Relaxed structures from a DFT study of these cases:
- a Ge dangling bond (backed by three O) with added H near the interface of GeO2 on Ge(111)
- a Ge dangling bond (backed by three O) near the interface of GeO2 on Ge(111)

They can include metastable forms and reference structures, such as a clean host or a free molecule. Learned potentials proposed many of the starting structures, and made any amorphous part.

A periodic cell (Ge119H5O64, charge -1), relaxed in r2SCAN:
188
Lattice="12.0419 0 0 -2.007 10.4286 0 0.332 0.7601 27.855" pbc="T T T"
Ge 4.207 0.153 0.794
Ge 6.185 3.625 0.799
Ge 4.115 7.18 0.848
Ge 11.933 0.256 0.944
Ge 2.093 3.57 0.888
Ge 0 7.095 0.948
Ge 8.154 0.173 1.145
Ge 10.084 3.707 1.129
Ge 8.186 7.227 1.196
Ge 0.03 9.505 1.452
Ge 4.146 2.477 1.613
Ge 2.103 5.968 1.565
Ge 6.104 5.982 1.588
Ge 0.068 2.534 1.799
Ge 8.092 2.514 1.837
Ge 4.095 9.424 1.79
Ge 10.116 5.988 1.97
Ge 8.102 9.486 2.029
Ge 0.079 9.493 4.028
Ge 4.13 2.504 4.104
Ge 2.094 5.982 4.067
Ge 6.109 5.979 4.095
Ge 0.101 2.528 4.238
Ge 4.113 9.463 4.229
Ge 8.097 2.539 4.274
Ge 10.129 5.987 4.376
Ge 8.126 9.479 4.418
Ge 4.092 4.83 4.931
Ge 2.061 8.304 4.942
Ge 2.115 1.351 4.975
Ge 6.092 1.357 5.037
Ge 10.119 1.403 5.085
Ge 0.133 4.839 5.053
Ge 8.063 4.858 5.081
Ge 6.086 8.262 5.055
Ge 10.17 8.333 5.092
Ge 4.09 4.841 7.403
Ge 2.08 8.313 7.435
Ge 2.114 1.368 7.457
Ge 6.107 1.381 7.486
Ge 10.121 1.408 7.515
Ge 0.129 4.841 7.497
Ge 8.075 4.867 7.532
Ge 6.091 8.289 7.505
Ge 10.147 8.332 7.551
Ge 12.125 0.242 8.306
Ge 2.126 3.682 8.323
Ge 6.051 3.7 8.318
Ge 10.115 3.738 8.29
Ge 0.105 7.145 8.329
Ge 4.067 7.131 8.296
Ge 2.102 10.636 8.277
Ge 6.107 10.627 8.273
Ge 8.099 7.179 8.372
Ge 10.109 3.759 10.728
Ge 6.124 10.641 10.717
Ge 2.131 10.652 10.729
Ge 2.14 3.709 10.803
Ge 6.038 3.709 10.78
Ge 0.108 7.143 10.776
Ge 4.08 7.129 10.77
Ge 10.118 10.695 10.753
Ge 8.082 7.186 10.853
Ge 8.08 2.556 11.431
Ge 0.099 9.497 11.437
Ge 0.074 2.613 11.527
Ge 4.125 9.456 11.522
Ge 10.114 6.052 11.638
Ge 8.118 9.53 11.635
Ge 4.088 2.487 11.716
Ge 2.09 6.012 11.72
Ge 6.05 5.998 11.707
Ge 8.082 2.592 13.83
Ge 0.1 9.486 13.831
Ge 0.067 2.651 13.961
Ge 4.176 9.449 13.96
Ge 10.08 6.042 14.105
Ge 8.137 9.556 14.12
Ge 4.07 2.435 14.247
Ge 6.024 5.943 14.222
Ge 2.028 6.062 14.236
Ge 1.911 1.291 14.748
Ge 10.07 1.533 14.686
Ge 6.226 1.305 14.764
Ge 8.09 4.812 14.792
Ge 10.194 8.402 14.783
Ge 2.097 8.49 14.782
Ge 6.165 8.314 14.88
Ge -0.008 4.892 14.995
Ge 3.948 4.742 15.067
H 8.272 4.602 16.288
O 6.867 0.853 16.373
O 1.248 1.077 16.405
O 9.922 2.163 16.355
O 10.603 8.593 16.528
O 2.071 9.068 16.497
O 6.461 8.375 16.656
O 3.769 4.306 16.787
O 4.024 7.227 17.226
O 1.372 6.606 17.317
Ge -1.318 10.131 17.352
Ge 0.247 5.268 17.453
O 6.301 5.666 17.53
Ge 2.468 7.874 17.724
Ge 5.672 7.287 17.779
O 9.089 10.473 17.893
Ge 6.965 1.318 18.041
Ge 10.163 1.524 17.954
O 6.258 2.919 18.154
Ge 2.977 3.852 18.263
O 1.243 4.045 18.252
O 3.242 2.147 18.519
O 11.007 5.933 18.452
O -0.158 9.994 18.644
O 8.591 1.273 18.664
Ge 6.879 4.464 18.667
O 8.621 4.46 18.65
O 11.056 2.745 18.824
O 4.085 10.516 18.881
O 8.563 7.206 19.33
Ge 9.555 5.754 19.392
O 5.821 7.782 19.436
O 2.479 8.335 19.39
Ge 2.466 0.948 19.548
O 3.641 4.838 19.554
Ge 3.1 9.809 20.126
O 6.376 4.781 20.302
Ge 7.336 7.972 20.329
O 7.641 9.683 20.335
Ge 11.782 2.573 20.421
O 1.144 1.552 20.484
O 1.744 10.8 20.555
Ge 4.73 4.771 20.916
O 0.269 4.102 21.046
O 9.851 5.415 21.061
O 10.491 1.866 21.36
O 4.022 9.495 21.553
O 0.193 6.864 21.662
Ge 7.905 10.69 21.742
Ge 11.39 5.334 21.917
O 4.56 6.207 21.878
O 7.19 7.309 21.943
O 4.589 3.403 21.962
O 9.177 9.843 22.578
O 6.393 10.849 22.589
O 0.064 9.619 22.703
Ge 5.834 6.802 22.932
Ge 0.588 8.003 22.946
O 2.95 1.566 23.017
O 2.314 7.961 23.247
Ge 3.69 9.027 23.214
H 11.126 4.916 23.337
Ge 3.763 2.991 23.447
H 8.576 0.645 23.515
O 5.075 8.107 23.795
H 0.688 1.498 23.866
Ge -0.204 10.876 23.992
O 2.839 4.364 24.11
O 6.318 5.506 24.057
O -0.22 7.233 24.302
Ge 9.176 9.634 24.305
O 3.663 10.358 24.33
O 8.411 8.075 24.53
O 4.826 2.579 24.812
O 8.05 10.883 24.876
O -1.324 9.74 25.012
Ge 4.602 0.894 25.328
O 0.958 10.752 25.379
Ge 2.92 4.968 25.742
O 9.88 3.057 25.77
Ge 6.123 5.419 25.806
O 9.229 5.753 25.838
Ge 0.392 6.665 25.802
O 2.127 6.523 25.872
O -0.15 5.007 25.972
Ge 8.424 7.28 26.055
Ge 10.136 1.414 26.316
O 4.479 5.462 26.334
O 6.758 6.918 26.464
Ge 10.296 4.559 26.572
O 6.827 4.191 26.872
O 5.171 0.804 26.986
O 2.343 3.887 26.998
O 11.687 1.323 27.133
O -0.13 7.705 27.089
O 8.752 0.867 27.239
H 4.421 8.114 27.19
O 8.938 8.338 27.335

A periodic cell (Ge119H5O64, charge -1), relaxed in r2SCAN:
188
Lattice="12.0419 0 0 -2.007 10.4286 0 0.332 0.7601 27.855" pbc="T T T"
Ge 4.247 0.231 0.801
Ge 6.204 3.692 0.84
Ge 4.111 7.217 0.875
Ge 11.936 0.306 0.971
Ge 2.115 3.595 0.985
Ge -0.014 7.138 1
Ge 10.099 3.762 1.142
Ge 8.16 0.217 1.155
Ge 8.189 7.285 1.21
Ge 0.05 9.561 1.455
Ge 2.097 6.007 1.598
Ge 6.11 6.041 1.624
Ge 4.178 2.527 1.682
Ge 0.065 2.576 1.843
Ge 4.106 9.464 1.808
Ge 8.108 2.56 1.857
Ge 10.103 6.032 2.012
Ge 8.106 9.537 2.055
Ge 0.085 9.534 4.044
Ge 2.088 6.019 4.099
Ge 6.109 6.016 4.126
Ge 4.141 2.534 4.162
Ge 0.096 2.562 4.278
Ge 8.102 2.571 4.297
Ge 4.109 9.499 4.25
Ge 10.117 6.02 4.414
Ge 8.124 9.518 4.441
Ge 2.112 1.384 5.008
Ge 4.087 4.867 4.96
Ge 2.058 8.34 4.969
Ge 6.102 1.385 5.076
Ge 10.116 1.435 5.122
Ge 0.126 4.874 5.086
Ge 8.055 4.886 5.114
Ge 6.085 8.301 5.074
Ge 10.168 8.37 5.108
Ge 4.079 4.864 7.427
Ge 2.1 1.387 7.491
Ge 6.104 1.401 7.522
Ge 0.115 4.864 7.53
Ge 2.069 8.342 7.461
Ge 6.085 8.317 7.521
Ge 10.111 1.432 7.551
Ge 8.06 4.889 7.562
Ge 10.136 8.358 7.566
Ge 4.098 0.232 8.309
Ge 12.109 0.257 8.341
Ge 6.035 3.72 8.346
Ge 10.099 3.761 8.324
Ge 0.089 7.172 8.346
Ge 4.063 7.157 8.301
Ge 6.101 10.647 8.31
Ge 2.114 3.702 8.35
Ge 8.087 7.203 8.393
Ge 2.12 3.715 10.831
Ge 6.014 3.72 10.804
Ge 10.083 3.774 10.761
Ge 4.077 7.147 10.764
Ge 0.077 7.164 10.788
Ge 2.112 10.667 10.761
Ge 6.111 10.653 10.754
Ge 10.091 10.695 10.791
Ge 8.063 7.199 10.876
Ge 0.046 2.614 11.542
Ge 8.05 2.569 11.464
Ge 0.081 9.51 11.471
Ge 4.108 9.463 11.536
Ge 2.081 6.043 11.681
Ge 6.03 6.007 11.726
Ge 10.09 6.068 11.667
Ge 8.089 9.528 11.694
Ge 4.07 2.499 11.758
Ge 8.051 2.593 13.863
Ge 0.075 9.479 13.867
Ge 0.045 2.631 13.968
Ge 4.155 9.436 13.969
Ge 10.081 6.037 14.133
Ge 6.016 5.929 14.241
Ge 2.055 6.086 14.165
Ge 8.097 9.536 14.192
Ge 4.057 2.413 14.297
Ge 10.032 1.524 14.708
Ge 1.885 1.285 14.774
Ge 6.213 1.273 14.807
Ge 8.086 4.813 14.827
Ge 10.172 8.395 14.829
Ge 2.083 8.498 14.812
Ge 0.051 4.896 14.9
Ge 6.107 8.278 14.944
Ge 3.909 4.735 15.06
H 8.204 4.636 16.33
O 6.808 0.724 16.404
O 1.179 1.101 16.409
O 9.745 2.131 16.356
O 2.121 9.12 16.509
O 10.601 8.618 16.555
O 3.411 4.392 16.738
O 6.286 8.253 16.734
Ge 0.168 5.337 17.302
O 0.998 6.882 17.404
Ge -1.391 10.164 17.376
O 3.825 7.163 17.502
O 6.045 5.524 17.607
O 10.565 5.633 17.809
Ge 2.29 7.955 17.819
O 8.973 10.445 17.789
Ge 5.517 7.181 17.888
Ge 10.07 1.509 17.954
Ge 6.876 1.21 18.073
O 6.017 2.743 18.115
Ge 2.796 3.963 18.304
O 1.091 4.318 18.401
O 3.012 2.262 18.54
O 8.324 4.154 18.532
O 8.511 1.157 18.688
O 11.043 2.732 18.695
Ge 6.608 4.275 18.701
O -0.241 10.074 18.68
O 4.01 10.437 18.981
Ge 9.526 5.262 19.166
O 3.579 4.938 19.538
O 8.723 6.81 19.46
O 5.938 7.614 19.519
O 2.209 8.465 19.475
Ge 2.235 1.086 19.604
H -0.311 6.505 20.094
Ge 2.885 9.913 20.205
Ge 7.514 7.72 20.316
O 7.936 9.409 20.296
O 0.829 1.599 20.43
Ge 11.54 2.868 20.424
O 6.173 4.456 20.387
O 10.263 4.493 20.518
O 3.61 0.595 20.589
Ge 4.529 4.692 20.976
O 10.297 1.847 21.187
O 0.506 4.043 21.292
Ge -0.234 5.679 21.377
O 3.792 9.552 21.642
Ge 8.039 10.611 21.567
O 4.008 3.319 21.914
O 7.355 7.029 21.92
O 4.578 6.113 21.98
O 1.29 6.581 21.981
O 6.515 10.533 22.433
H 10.873 5.934 22.545
O 9.392 10.032 22.534
O 0.552 9.427 22.677
Ge 5.954 6.692 22.898
Ge 1.176 7.827 23.131
H 8.552 0.653 23.227
Ge 4.026 9.124 23.317
O 2.189 1.762 23.367
Ge 3.398 3.006 23.512
O 5.447 8.168 23.671
O 2.736 8.098 23.872
Ge 0.202 10.549 23.976
O 6.375 5.432 24.079
O 2.75 4.461 24.25
Ge 9.265 9.832 24.239
O 0.021 7.452 24.413
O 4.146 10.53 24.375
O 8.772 8.189 24.529
O 4.68 2.504 24.622
O -1.226 10.219 24.908
O 8.078 10.943 24.886
Ge 4.901 0.896 25.311
O 1.401 10.427 25.257
O 9.845 3.107 25.806
Ge 6.193 5.5 25.82
O -0.153 5.034 25.937
Ge 2.956 5.016 25.884
O 9.235 5.822 25.88
Ge 0.419 6.686 25.898
Ge 8.508 7.393 26.037
O 2.132 6.527 26.175
Ge 10.129 1.467 26.339
O 6.81 7.062 26.33
O 4.545 5.533 26.351
Ge 10.303 4.611 26.58
O 6.876 4.292 26.914
O 5.295 1.041 27
O 2.439 3.869 27.099
O 8.749 0.888 27.246
O 11.678 1.37 27.159
O -0.223 7.692 27.161
H 4.424 8.146 27.216
O 8.943 8.438 27.356

A periodic cell (Ge119H5O64, charge +1), relaxed in r2SCAN:
188
Lattice="12.0419 0 0 -2.007 10.4286 0 0.332 0.7601 27.855" pbc="T T T"
Ge 4.216 0.219 0.789
Ge 6.199 3.71 0.808
Ge 2.096 3.656 0.933
Ge 4.118 7.244 0.862
Ge 11.931 0.329 1.002
Ge 0.002 7.189 0.984
Ge 10.114 3.784 1.14
Ge 8.147 0.264 1.171
Ge 8.181 7.304 1.208
Ge 0.036 9.586 1.499
Ge 4.162 2.547 1.604
Ge 2.102 6.049 1.602
Ge 6.105 6.054 1.619
Ge 0.082 2.605 1.841
Ge 4.101 9.489 1.794
Ge 8.104 2.601 1.852
Ge 10.115 6.066 1.976
Ge 8.089 9.557 2.051
Ge 4.135 2.549 4.108
Ge 2.094 6.039 4.098
Ge 6.114 6.031 4.12
Ge 0.085 9.551 4.069
Ge 4.108 9.519 4.238
Ge 0.102 2.58 4.276
Ge 8.107 2.6 4.291
Ge 10.132 6.042 4.387
Ge 8.119 9.53 4.44
Ge 4.094 4.874 4.937
Ge 2.122 1.406 4.996
Ge 6.099 1.41 5.042
Ge 2.065 8.355 4.966
Ge 10.117 1.451 5.107
Ge 0.132 4.892 5.071
Ge 8.071 4.912 5.098
Ge 6.079 8.314 5.067
Ge 10.166 8.384 5.104
Ge 4.093 4.865 7.411
Ge 2.118 1.398 7.476
Ge 6.112 1.412 7.494
Ge 10.119 1.437 7.538
Ge 0.129 4.873 7.514
Ge 8.08 4.9 7.547
Ge 2.082 8.345 7.455
Ge 6.087 8.321 7.517
Ge 10.146 8.364 7.563
Ge 4.115 0.236 8.286
Ge 12.126 0.27 8.316
Ge 2.127 3.71 8.331
Ge 6.056 3.727 8.321
Ge 10.118 3.765 8.302
Ge 0.103 7.175 8.336
Ge 4.068 7.153 8.298
Ge 6.103 10.653 8.291
Ge 8.097 7.21 8.377
Ge 10.115 3.767 10.739
Ge 6.117 10.647 10.741
Ge 2.136 10.658 10.738
Ge 2.141 3.711 10.81
Ge 6.045 3.716 10.782
Ge 4.084 7.131 10.769
Ge 0.102 7.155 10.781
Ge 10.118 10.703 10.764
Ge 8.079 7.198 10.857
Ge 8.086 2.567 11.438
Ge 0.101 9.506 11.439
Ge 0.076 2.615 11.54
Ge 4.117 9.446 11.536
Ge 10.108 6.06 11.635
Ge 8.118 9.537 11.641
Ge 4.095 2.493 11.712
Ge 2.089 6.017 11.7
Ge 6.053 6 11.704
Ge 8.091 2.595 13.837
Ge 0.104 9.472 13.832
Ge 0.072 2.633 13.978
Ge 4.163 9.41 13.979
Ge 10.066 6.042 14.099
Ge 8.136 9.545 14.127
Ge 4.088 2.412 14.239
Ge 6.027 5.933 14.216
Ge 2.047 6.038 14.207
Ge 1.931 1.277 14.748
Ge 6.245 1.273 14.729
Ge 10.069 1.518 14.689
Ge 8.088 4.808 14.815
Ge 2.077 8.444 14.805
Ge 10.196 8.392 14.783
Ge -0.004 4.901 14.948
Ge 6.171 8.293 14.889
Ge 3.957 4.715 15.045
O 6.934 0.737 16.306
H 8.257 4.625 16.319
O 1.336 1.05 16.435
O 9.911 2.119 16.378
O 10.631 8.56 16.533
O 1.916 8.903 16.552
O 6.522 8.298 16.666
O 3.768 4.3 16.781
O 4.045 7.277 17.24
Ge -1.26 10.098 17.344
Ge 0.233 5.181 17.409
O 6.267 5.624 17.678
O 1.513 6.358 17.655
Ge 5.686 7.272 17.802
Ge 2.46 7.787 17.788
O 9.165 10.451 17.939
Ge 6.999 1.245 17.955
Ge 10.16 1.443 17.951
O 6.319 2.856 17.967
O 1.148 3.81 18.107
Ge 2.892 3.831 18.195
O 10.966 5.787 18.421
O 3.309 2.169 18.597
O 8.593 1.095 18.659
Ge 6.798 4.338 18.726
O -0.109 9.961 18.661
O 8.537 4.324 18.841
O 3.966 10.547 18.776
O 10.962 2.699 18.874
O 8.578 7.112 19.292
Ge 9.54 5.646 19.387
Ge 2.505 0.934 19.529
O 3.457 4.858 19.516
O 5.853 7.828 19.452
O 2.505 8.315 19.45
Ge 3.12 9.824 20.09
Ge 7.386 7.889 20.304
Ge 11.802 2.518 20.391
O 6.154 4.374 20.358
O 7.891 9.555 20.392
O 1.144 1.465 20.489
O 1.73 10.753 20.622
Ge 4.495 4.587 20.877
O 0.308 4.037 21.04
O 9.898 5.44 21.081
O 10.535 1.842 21.413
O 4.188 9.647 21.457
O 0.307 6.779 21.637
Ge 8.044 10.638 21.728
O 3.967 3.22 21.853
Ge -0.617 5.257 21.898
O 4.503 6.007 21.885
O 7.206 7.135 21.881
H -0.991 9.576 22.281
O -0.034 9.565 22.583
O 9.431 9.984 22.653
O 6.577 10.575 22.656
Ge 5.833 6.624 22.84
Ge 0.76 7.885 22.868
O 2.415 8.235 23.023
Ge 3.944 9.111 23.095
O 2.046 1.885 23.422
H 11.23 4.956 23.362
Ge 3.397 3.028 23.478
H 6.681 11.002 23.521
O 5.14 7.992 23.677
O 6.307 5.395 24.025
Ge 0.013 10.716 24.065
O 2.778 4.511 24.154
O -0.118 7.558 24.325
O 4.039 10.404 24.275
Ge 9.19 9.814 24.385
O 8.746 8.161 24.547
O 4.606 2.417 24.597
O 8.02 10.964 24.941
O 1.392 10.248 24.974
O -1.312 10.277 25.059
Ge 4.847 0.796 25.239
O 9.98 3.159 25.738
Ge 2.906 5.117 25.793
Ge 6.147 5.485 25.779
O 2.158 6.699 25.796
Ge 0.422 6.834 25.823
O -0.155 5.191 25.862
O 9.207 5.798 25.859
Ge 8.462 7.348 26.058
O 4.5 5.53 26.315
O 6.755 7.056 26.264
Ge 10.127 1.543 26.382
Ge 10.349 4.66 26.578
O 5.162 0.861 26.927
O 6.841 4.288 26.867
O 2.28 4.045 27.012
O -0.116 7.873 27.087
O 8.706 1.028 27.244
O 11.675 1.371 27.173
H 4.428 8.157 27.2
O 8.92 8.428 27.33

A periodic cell (Ge119H5O64, net moment 1 μB), relaxed in r2SCAN:
188
Lattice="12.0419 0 0 -2.007 10.4286 0 0.332 0.7601 27.855" pbc="T T T"
Ge 4.222 0.206 0.769
Ge 6.199 3.677 0.806
Ge 2.108 3.605 0.93
Ge 4.118 7.21 0.86
Ge 11.937 0.281 0.985
Ge 0.001 7.147 0.978
Ge 10.114 3.738 1.138
Ge 8.144 0.225 1.173
Ge 8.187 7.268 1.208
Ge 0.054 9.55 1.477
Ge 4.171 2.513 1.628
Ge 2.105 6.004 1.589
Ge 6.108 6.022 1.618
Ge 0.087 2.558 1.831
Ge 4.093 9.458 1.787
Ge 8.103 2.563 1.855
Ge 10.119 6.025 1.978
Ge 8.095 9.523 2.047
Ge 0.08 9.541 4.043
Ge 4.131 2.541 4.12
Ge 2.09 6.02 4.086
Ge 6.109 6.02 4.119
Ge 4.101 9.501 4.227
Ge 0.102 2.562 4.268
Ge 8.101 2.58 4.291
Ge 10.124 6.022 4.387
Ge 8.122 9.515 4.435
Ge 4.093 4.868 4.94
Ge 2.122 1.387 4.99
Ge 6.096 1.389 5.039
Ge 2.059 8.339 4.95
Ge 10.118 1.434 5.1
Ge 0.131 4.875 5.063
Ge 8.066 4.893 5.096
Ge 6.079 8.308 5.06
Ge 10.175 8.366 5.094
Ge 4.085 4.868 7.414
Ge 2.074 8.338 7.443
Ge 2.111 1.393 7.473
Ge 6.109 1.403 7.49
Ge 10.114 1.43 7.532
Ge 0.124 4.868 7.508
Ge 8.073 4.897 7.546
Ge 6.083 8.316 7.513
Ge 10.138 8.357 7.553
Ge 4.11 0.228 8.28
Ge 12.12 0.262 8.313
Ge 2.122 3.706 8.332
Ge 6.049 3.721 8.318
Ge 10.113 3.759 8.301
Ge 0.097 7.172 8.332
Ge 4.062 7.156 8.301
Ge 6.101 10.648 8.295
Ge 8.095 7.209 8.375
Ge 10.107 3.771 10.74
Ge 2.128 10.662 10.733
Ge 6.116 10.653 10.748
Ge 2.134 3.722 10.815
Ge 6.032 3.723 10.78
Ge 4.077 7.144 10.774
Ge 0.093 7.158 10.778
Ge 10.107 10.708 10.763
Ge 8.066 7.208 10.854
Ge 8.076 2.575 11.438
Ge 0.093 9.511 11.428
Ge 0.074 2.622 11.543
Ge 4.114 9.458 11.539
Ge 10.097 6.066 11.625
Ge 4.089 2.498 11.711
Ge 2.083 6.03 11.704
Ge 6.049 6.004 11.703
Ge 8.12 9.539 11.653
Ge 8.072 2.62 13.839
Ge 0.09 9.499 13.822
Ge 0.056 2.658 13.981
Ge 4.155 9.443 13.98
Ge 10.041 6.057 14.083
Ge 8.134 9.568 14.14
Ge 4.066 2.446 14.236
Ge 6.005 5.958 14.208
Ge 2.028 6.077 14.206
Ge 6.225 1.305 14.741
Ge 10.053 1.548 14.691
Ge 1.914 1.3 14.754
Ge 8.067 4.833 14.82
Ge 10.198 8.397 14.78
Ge 2.065 8.488 14.805
Ge -0.023 4.933 14.935
Ge 6.163 8.317 14.887
Ge 3.94 4.75 15.046
O 6.907 0.778 16.336
H 8.236 4.651 16.325
O 9.905 2.156 16.393
O 1.351 1.041 16.463
O -1.335 8.539 16.532
O 1.925 8.972 16.561
O 6.503 8.324 16.674
O 3.758 4.309 16.788
O 4.032 7.284 17.244
Ge -1.315 10.093 17.315
Ge 0.197 5.244 17.399
O 1.5 6.408 17.611
O 6.28 5.641 17.68
Ge 5.675 7.282 17.796
Ge 2.453 7.825 17.77
O 9.038 10.324 17.754
Ge 10.138 1.374 17.913
Ge 6.985 1.281 17.981
O 6.309 2.888 18.042
O 1.12 3.9 18.143
Ge 2.858 3.925 18.203
O 10.973 5.83 18.481
O 3.237 2.239 18.607
O 8.585 1.181 18.684
O 11.152 2.472 18.846
Ge 6.816 4.383 18.758
O -0.329 10.068 18.783
O 4.012 10.552 18.834
O 8.555 4.402 18.903
O 8.583 7.229 19.296
Ge 9.533 5.761 19.429
O 2.445 8.361 19.431
Ge 2.532 0.957 19.512
O 3.462 4.938 19.517
O 5.814 7.81 19.457
Ge 3.125 9.818 20.113
Ge 7.347 7.955 20.302
O 6.157 4.446 20.382
O 7.685 9.664 20.376
Ge 11.679 2.554 20.475
O 1.76 10.824 20.59
O 1.236 1.606 20.69
Ge 4.494 4.663 20.884
O 0.233 4.044 21.089
O 9.897 5.55 21.119
O 10.428 1.881 21.456
O 4.104 9.565 21.514
H 1.598 1.7 21.637
O 0.424 6.724 21.689
O 3.919 3.276 21.798
Ge 7.872 10.671 21.776
O 4.523 6.049 21.931
O 7.234 7.157 21.857
Ge -0.631 5.332 21.959
O 0.205 9.507 22.546
O 9.247 9.974 22.6
O 6.386 10.759 22.664
Ge 5.891 6.642 22.858
Ge 0.815 7.898 22.906
O 2.12 1.764 23.155
O 2.513 7.987 23.233
Ge 3.918 9.027 23.171
Ge 3.387 2.998 23.429
H 11.166 4.972 23.4
H 6.565 10.999 23.589
O 5.259 8.04 23.688
Ge 0.051 10.58 23.918
O 6.388 5.389 23.999
O 2.674 4.411 24.156
O -0.109 7.494 24.334
Ge 9.182 9.783 24.325
O 3.979 10.359 24.301
O 4.618 2.409 24.515
O 8.813 8.111 24.54
O -1.334 10.355 24.916
O 7.97 10.862 24.96
O 1.302 10.367 25.099
Ge 4.817 0.81 25.251
O 9.979 3.092 25.72
Ge 2.9 5.047 25.782
Ge 6.182 5.455 25.757
Ge 0.41 6.765 25.826
O -0.152 5.113 25.864
O 9.213 5.746 25.861
O 2.145 6.618 25.874
Ge 8.497 7.315 26.051
O 4.511 5.51 26.193
O 6.784 7.026 26.25
Ge 10.117 1.474 26.371
Ge 10.346 4.59 26.573
O 5.215 0.957 26.915
O 6.835 4.253 26.858
O 2.35 3.949 27.012
O -0.147 7.795 27.092
O 8.691 1.001 27.247
O 11.668 1.309 27.157
H 4.438 8.118 27.195
O 8.934 8.392 27.331
